Calculated properties

The (100) surface of NbRh (Pmma) (13.6 Å film) was studied in HSE06 hybrid DFT, where its calculated energy gap equals 0.00 eV. As measured, bulk NbRh (phase not stated) has a band gap of 0 eV (a metal, no gap). Within r2SCAN meta-GGA, the (10-10) facet of potassium hexafluorouranate(IV) (P-62m, no. 189) (thickness t = 22.7 Å) is found to have an electron affinity (EA) of 2.93 eV. A film with its surfaces parallel to the (001) planes of NiHfAs$_2$ (about 13 Å thick, orientation given in the ordered crystal's axes, with bismuth in place of the outermost arsenic) was studied in SCAN+rVV10 (remark: doubtful: the run may have ended in a false, metastable or unconverged electronic or spin state), where its electron work function equals 4.35 eV. Within SOGGA11, La substituting for Ti in rock-salt TiC (Fm-3m) (1 in 16) is found to have an energy of substitution of 5.72 eV. Within DFT (PBEsol), Pb$_{Pd}$ in TiPdGe (P-62m, no. 189) (1 of 9 replaced) is found to have a density of states N(E) averaged over approximately E$_F$ ± 0.4 eV of 0.712 states/eV per atom. the Ca$_2$Pd$_2$Bi (0 1 0) surface (C2/c, no. 15) (thickness t = 11.3 Å) was studied in HSE06 hybrid DFT, where its density of states N(E) averaged over approximately E$_F$ ± 0.2 eV equals 0.292 states/eV per atom. Within BEEF-vdW, the Cs$_2$Ga$_3$ (1 0 1) surface (I4/mmm, no. 139) (thickness t = 17.3 Å) is found to have an electron work function of 2.00 eV. Within r2SCAN meta-GGA, ordered MoS$_{0.6}$Se$_{1.4}$ (Cm, no. 8) is found to have a hole effective mass (harmonic mean over directions) of 0.857 m_0.